DFT results

| Compound | Space group | Case | Functional | Remark | Result |
|---|---|---|---|---|---|
| ordered Sn0.5Si0.5O2(100) surface | I-4 | 5.3 Å film | HSEsol | - | calculated smallest direct gap 4.370 eV |
| MnP2SnSe5S | - | freestanding sheet | DFT (r2SCAN) | - | electron affinity 3.9 eV |
| ordered Hf0.5Zr0.5Si(010) surface | P2_1/m | 7.6 Å film | DFT (PBE) | - | calculated band gap 0.0 eV |
| ordered Ga0.5Al0.5P | R3m | Ge_{P} center (next to 3 Al and 1 Ga), under -2.4% of biaxial strain in the (0001) plane ({111} on the underlying cubic axes), 1 in 16 | DFT (PBE) | doubtful: the moment doesn't fit the electron count, so bands are partly filled on this k-mesh | net spin moment of the cell 0.556 μB; largest spin moment on one atom 0.069 μB |
| AgAuPdSn | Pmn21 | - | DFT (PBEsol) | - | volume 17 Å³/atom |
| β-NaFeO2-type LiInSe2(010) surface | - | 12.8 Å film | r2SCAN+rVV10 | doubtful: it includes the strain energy of another functional's geometry | surface energy 0.5 J/m2 |
| ordered W0.5Mo0.5Te2 | Pmn2_1 | freestanding sheet, 2 layers | DFT-LDA | - | density of states within about 0.2 eV of the Fermi level 0.211 states/eV per atom |
| ordered Hf0.25Zr0.25Ti0.5Ge0.5Si1.5 | C2 | - | DFT (PBEsol) | - | formation energy -0.6 eV/atom |